DFT results

ZnEt2 adsorbed on bare Nb(110), undissociated, 0.81 molecules/nm² / r²SCAN+rVV10 (remark: at best metastable, as a reacted form is lower in r2SCAN+rVV10) / shortest bond from adsorbate Zn to surface Nb: 2.71 Å / shortest bond from adsorbate C to surface Nb: 2.31 Å / shortest bond from adsorbate H to surface Nb: 2.14 Å / largest change in Zn–C bond distance upon adsorption: 0.262 Å / largest change in C–H bond distance upon adsorption: 0.047 Å / largest C-C bond length change upon adsorption: -0.011 Å